crystal  space group  system  method  substitutional energy [eV]
ordered W$_{0.5}$Mo$_{0.5}$O$_{3}$  Pm  Ta-for-W substitution, 1 out of 4  rev-vdW-DF2  -0.20